First-principles data

At the GGA-PBE level, Ge incorporated on the Al sublattice (Ge_Al) (site 2 of 2) in InGaAl2O6 (indium gallium aluminum oxide) in R3 (1 in 8) shows a substitution energy of 5.25 eV. According to MACE-MPA-0 (machine-learned potential), Zr incorporated on the Nb sublattice (Zr_Nb) in NbTaCN in R3m (1 in 7) has a substitution energy of -1.43 eV. According to GGA-PBEsol, Zn incorporated on the Al sublattice (Zn_Al) in zinc-blende aluminum arsenide (1 in 16) (remark: doubtful: it includes the strain energy of another functional's geometry) has a substitution energy of 1.41 eV. According to GGA-PBE, Si incorporated on the P sublattice (Si_P) in beta-lithium phosphate in Pmn21 (1 in 4) has a substitution energy of 1.94 eV.